crystal & space group & case & theory & Mn magnetic moment in the lowest-energy configuration [μ_B] & relaxation volume Ω$_{rel}$ of the lowest-energy state [Å³] & shortest Mn-Hf distance in the lowest-energy state [angstrom] \\
\hline
Hf & P6$_{3}$/mmc, hexagonal & manganese diffusing by the vacancy mechanism, Hf-site substitutional–vacancy pair, vacancy also on the Hf site & r2SCAN meta-GGA & 3.98 & -13.9 & 3.05 \\